First-principles data

When AlNbO4 (P2/c) is calculated with SevenNet-l3i5 (machine-learned potential), the formation enthalpy is -2.7 eV/atom.
When LiIn3Mn4Sn4 (I4mm) is calculated with MACE-MPA-0 (machine-learned potential), the formation enthalpy is 0.1 eV/atom.
When TiNiZnIn (F-43m) is calculated with optB88-vdW, the formation enthalpy is -0.2 eV/atom.
We ran HSE06 on LuZrZnCd (I4/mmm) and found that its formation enthalpy is -0.2 eV/atom.
When LaCN2I (P2_1/m) is calculated with PET-OMat-S (machine-learned potential), the formation enthalpy is -1.1 eV/atom.
When Ba2MgB2S6 (C2/m) is calculated with PET-MAD-S 1.6 (machine-learned potential), the formation enthalpy is -1.5 eV/atom.
When Sr2YAgTe4 (P2/m) is calculated with HSE06 (remark: doubtful: it includes the strain energy of another functional's geometry), the formation enthalpy is -1.5 eV/atom.
In experiments on WB (I41/amd), the formation enthalpy is -71.1 kJ/mol (tetragonal, 298 K). When alpha-WB (I4_1/amd) is calculated with LDA (remark: doubtful: it includes the strain energy of another functional's geometry), the formation enthalpy is -0.4 eV/atom.
When Sn7S5Se2 (R-3m) is calculated with PET-OMAD-S (machine-learned potential), the formation enthalpy is -0.5 eV/atom.
We ran LDA on HfMo3C2N2 (P-3m1) (remark: doubtful: it includes the strain energy of another functional's geometry) and found that its formation enthalpy is -0.7 eV/atom.
We ran PBEsol on K2RbSc3Se6 (Cm) and found that its formation enthalpy is -1.6 eV/atom.
We ran MACE-MPA-0 (machine-learned potential) on Hf5VPd4 (Cmmm) and found that its formation enthalpy is -0.5 eV/atom.
When Ca2CdO3 (Immm) is calculated with r2SCAN, the formation enthalpy is -2.3 eV/atom.
We ran PBEsol on CaZnIn5 (P4/mmm) and found that its formation enthalpy is -0.2 eV/atom.
When WMoSi (Pmmn) is calculated with optB88-vdW, the formation enthalpy is -0.1 eV/atom.
When WRh4Al3 (P4/mmm) is calculated with r2SCAN+SOC, the formation enthalpy is -0.9 eV/atom.
We ran r2SCAN+SOC on Ti3SbGa2N2 (P3m1) and found that its formation enthalpy is -0.9 eV/atom.
Experiment gives CaSi2 (C12, R-3m) a formation enthalpy of -151 kJ/mol (298 K). When CaSi2 (P4_332) is calculated with HSE06, the formation enthalpy is -0.3 eV/atom.
We ran PBEsol on LaZrNi4Ga2 (P-6m2) and found that its formation enthalpy is -0.5 eV/atom.
When TaMo3Ni2 (Fmm2) is calculated with HSE06, the formation enthalpy is 0.1 eV/atom.
We ran SevenNet-l3i5 (machine-learned potential) on Na2H2SSe (Pm) (remark: doubtful: it relaxed to a cell whose proportions differ from the given one's by over 8%) and found that its formation enthalpy is -0.6 eV/atom.
When TiTaNbC3 (P-3m1) is calculated with HSE06, the formation enthalpy is -0.9 eV/atom.
When Rb2NbSeBr3F2 (Fmm2) is calculated with PBEsol, the formation enthalpy is -1.9 eV/atom.
When Sn3SiGe4 (Amm2) is calculated with r2SCAN+rVV10+SOC, the formation enthalpy is 0.1 eV/atom.
When Sr2Al2Si2P3N3 (P1) is calculated with BLYP (remark: doubtful: it includes the strain energy of another functional's geometry), the formation enthalpy is -0.9 eV/atom.
When Pb4S2SeTe (Cm) is calculated with MACE-MPA-0 (machine-learned potential) (remark: doubtful: it relaxed to a cell whose proportions differ from the given one's by over 8%), the formation enthalpy is -0.4 eV/atom.
When AuIrO2 (P6_3/mmc) is calculated with rSCAN (remark: doubtful: it includes the strain energy of another functional's geometry), the formation enthalpy is -0.4 eV/atom.
We ran SevenNet-0 (machine-learned potential) on LiCa4P3N6 (Im-3m) and found that its formation enthalpy is -0.7 eV/atom.
We ran PET-OMat-S (machine-learned potential) on FeCoSn4 (I422) and found that its formation enthalpy is 0.0 eV/atom.
We ran PET-OMat-S (machine-learned potential) on Eu2SeTe (Pmmn) and found that its formation enthalpy is -1.9 eV/atom.
We ran PBEsol on Zr3Mn3Co3Si2Ge (Imm2) and found that its formation enthalpy is -0.4 eV/atom.
When Si3Ge2Sn (I-4m2) is calculated with PET-MAD-S 1.6 (machine-learned potential), the formation enthalpy is 0.1 eV/atom.